r2SCAN gives InGa5 (Cmmm) a free-carrier plasma energy without interband screening of 10.89 eV, a smallest principal value of unscreened ħω_p of 10.54 eV, a lowest plasmon energy of 13.06 eV, a LSPR quality factor −ε′/ε″ (λ = 633 nm) of 2.6, a fraction of incident sunlight absorbed by an opaque specimen of 9 % and a fraction of daylight transmitted by a 10-nm-thick film of 9 %. r2SCAN predicts that SrIrSb (Pnma) has a cell volume per atom of 23 Å³/atom.